DFT results

LDA on r2SCAN+rVV10 geometries run on substrate-free Hf0.5Zr0.5O2 film 2 cation layers thick, cut parallel to the (001) plane of the tetragonal P42/nmc crystal, indexed on a 3.6 × 3.6 × 5.2 Å cell, Hf and Zr in alternate planes, with 2 × (O replaced by 2 F) on each face per 26 Å² cell (remark: not checked against measurements) finished: energy of the crystal that it was cut from relative to the bulk monoclinic (P21/c) phase = 84.5 meV per cation